When the (010) surface of VRh5 [Cmmm] (11.2 Å film) is calculated with LDA (VWN), the computed band gap is 0.00 eV.

When Mg$_2$Zn$_2$SiGeO$_8$ [Cm] is calculated with HSE03, the computed band gap is 3.65 eV.